First-principles data

According to r²SCAN ΔSCF, an In atom (with a share of the trapped electrons; neighbours O at 2.10, 2.36, 2.55 and 2.60 Å; nearest metal In at 3.32 Å; 1.81 Å from the defect) at an O vacancy (charge 0; the missing O was bonded to 3 In; nearest metals In at 1.8 Å, In at 2.3 Å, In at 2.3 Å, Ga at 3.6 Å and Zn at 3.6 Å) in amorphous InGaZnO4 with a low mass density of 5.53 g cm⁻³ (remark: not checked against measurements; a learned potential made the glass) has an indium 3d core-level binding energy minus its mean value in the film without defects of -0.65 eV.

According to r²SCAN ΔSCF, an In atom (neighbours O at 2.12, 2.15, 2.17, 2.17, 2.18 and 2.20 Å; nearest metal In at 3.15 Å; 2.85 Å from the defect) at interstitial H (charge +1; as a hydroxyl; nearest metals In at 2.5 Å, In at 2.6 Å, In at 2.7 Å, In at 2.7 Å and In at 2.7 Å) in amorphous form of In2O3 (remark: not checked against measurements; a learned potential made the glass; without the cell's charged background, about 0.2 eV higher per unit of positive charge) has an indium 3d core-level binding energy minus its mean value in the film without defects of -0.01 eV.

According to HSE06 ΔSCF on r²SCAN geometries, an In atom (neighbours O at 2.16, 2.19, 2.20, 2.21 and 2.25 Å; H at 1.81 Å; nearest metal In at 3.24 Å; 1.81 Å from the defect) at interstitial H (charge -1; as H on metal; nearest metals In at 1.8 Å, In at 2.1 Å, In at 3.1 Å, In at 3.5 Å and In at 3.7 Å) in amorphous In-Ga oxide (In:Ga = 3:1) (remark: not checked against measurements; a learned potential made the glass; usually not the lowest form at this charge; without the cell's charged background, about 0.2 eV higher per unit of positive charge) has an indium 3d core-level binding energy minus its mean value in the film without defects of -0.61 eV.

At the r²SCAN ΔSCF level, an In atom (with a share of the trapped electrons; neighbours O at 2.09, 2.21, 2.23, 2.35 and 2.44 Å; nearest metal In at 2.84 Å; 2.16 Å from the defect) at an O vacancy (charge 0; the missing O was bonded to 2 In and 2 Zn; nearest metals In at 1.7 Å, In at 2.2 Å, Zn at 2.2 Å, Zn at 2.6 Å and In at 3.4 Å) in amorphous 4:2:3 indium-gallium-zinc oxide (remark: not checked against measurements; a learned potential made the glass) shows an indium 3d core-level binding energy minus its mean value in the film without defects of -0.18 eV.